Formula	Space group	Case	Functional	Remark	Result
In4N2PAs	#6	-	r2SCAN meta-GGA	without LO-TO splitting	ω_max(Γ) 499 cm⁻¹
HfV4Mo3	#123	-	DFT (PBEsol)	without LO-TO splitting	ω_max(Γ) 272 cm⁻¹
Li3SbSe2Te2	#35	-	HSE06 hybrid DFT	-	heat of formation -0.72 eV/atom
TiGe2O6	#162	-	TM	-	heat of formation -2.20 eV/atom
Ga2InSb2	#164	-	WC	-	average DOS within approximately ±0.2 eV of the Fermi level 0.393 states/eV per atom
Mg3Zn5O8	#156	-	DFT (PBEsol)	-	volume 11.8 Å³/atom
HfSi3C4	#115	on the lattice of TiSi3C4	r2SCAN meta-GGA	doubtful	mean electronic dielectric constant ε_∞ 8.557; n_avg (long-wavelength limit, mean over directions) 2.925
Zn3Se2Te	I-4m2	-	SCAN	-	volume 24.2 Å³/atom
Li2CdSnTe3Se	#8	-	DFT (PBEsol)	-	calculated smallest direct gap 0.724 eV
Sc4SbS4	#87	on the lattice of Sc4AsS4	r2SCAN meta-GGA	-	phonon resistivity ρ_ph perpendicular to c at T = 300 K 39.31 μΩ-cm; phonon contribution to the c-axis resistivity at 300 K 28.36 μΩ-cm; λ_ep 0.236; mean free path of electrons at 300 K 9.152 nm
Cd3In3P3Se2S	#8	at 1 GPa	SevenNet-l3i5 (machine-learned potential)	without LO-TO splitting	ω_max(Γ) 322 cm⁻¹
BiCuHfS4	Imma	-	HSE06 hybrid DFT	-	calculated smallest direct gap 1.345 eV
RhNiZn2	P4/mmm	-	MACE-MPA-0 (machine-learned potential)	-	shear modulus (VRH average) 56.98 GPa; VRH-averaged elastic modulus E 152.0 GPa; stiffness matrix element C11 249.3 GPa; stiffness matrix element C12 70.27 GPa; stiffness matrix element C13 141.1 GPa; stiffness matrix element C33 171.8 GPa
SrCaLa4In2N2	I4/mmm	+1.2% uniaxial strain along [110]	DFT (PBEsol)	doubtful: the average over energy may be far from the value at the Fermi level itself, and can even change the other way	average DOS within approximately ±0.2 eV of the Fermi level 0.548 states/eV per atom
PtO2	P63mc	-	rev-vdW-DF2	-	volume 12.0 Å³/atom
GaAl3As2BiSb	#8	-	HSE06 hybrid DFT	-	volume 26.6 Å³/atom
Sc4As3S	Cmmm	-	MACE-MPA-0 (machine-learned potential)	without LO-TO splitting	ω_max(Γ) 262 cm⁻¹
LiCdPO4	#82	-	TASK	-	electron effective mass m* 0.64 mₑ
Hf2Zr2CN	#65	-	r2SCAN+SOC	-	heat of formation -1.07 eV/atom
Ti3AlC	Pm-3m	+2.25% uniaxial strain along [110], other dimensions held	SCAN	-	average DOS within approximately ±0.2 eV of the Fermi level 0.600 states/eV per atom; strain energy 7.290 meV atom⁻¹; σ (uniaxial, tension positive) 5.932 GPa
Zr3N2	#166	-	PET-OMat-S (machine-learned potential)	-	lowest Γ-point phonon frequency excluding acoustic modes (imaginary reported as negative) 106.9 cm⁻¹
RhB	P63/mmc	-	HISS	-	volume 9.8 Å³/atom
chromium diphosphide	#194	-	DFT (PBEsol)	-	lowest Γ-point phonon frequency excluding acoustic modes (imaginary reported as negative) 114.9 cm⁻¹
SbTeCl	C2/m	on the lattice of SbSeCl	rVV10	doubtful: the gap is so narrow that the bands may be crossed or inverted	calculated energy gap 0.05 eV